- InGaZnO4 (amorphous, low density, 4.75 g/cm³), Zn atom (bonded to 4 O at 1.94 to 2.00 Å), defect-free, quenched sample 6: r2SCAN with semicore states (remark: such values missed their lab check; a learned potential made the glass) ⁶⁷Zn NMR quadrupolar coupling parameter C_Q 10.5 MHz
- a-InGaZnO (In:Ga:Zn = 1:3:6), Zn atom (bonded to 4 O at 1.89 to 2.03 Å) (the higher in coupling of 2 such), defect-free, quenched sample 3: HSE06 on r2SCAN geometries (remark: such values missed their lab check; a learned potential made the glass) ⁶⁷Zn NMR quadrupolar coupling parameter C_Q -20.2 MHz
- amorphous In-Ga-Zn oxide (In:Ga:Zn = 1:1:2), Zn atom (bonded to 3 O; to 4 O without the defect; 3.28 Å from the defect) at interstitial H (charge -1; as a hydroxyl; nearest metals Ga at 2.5 Å, Zn at 2.8 Å, In at 2.9 Å, Ga at 3.0 Å and Zn at 3.3 Å): LAK on r2SCAN geometries (remark: such values missed their lab check; a learned potential made the glass; metals trap two of the electrons, and in HSE06 such forms are almost never as stable as charge +1; includes a lasting rearrangement of the glass) ⁶⁷Zn NMR quadrupolar coupling parameter C_Q 21.7 MHz
- amorphous In-Zn oxide (In:Zn = 1:1), Zn atom (bonded to 4 O at 1.97 to 2.02 Å), defect-free, quenched sample 4: r2SCAN (remark: such values missed their lab check; a learned potential made the glass) ⁶⁷Zn NMR quadrupolar coupling parameter C_Q 32.0 MHz, quadrupolar asymmetry parameter ηQ 0.21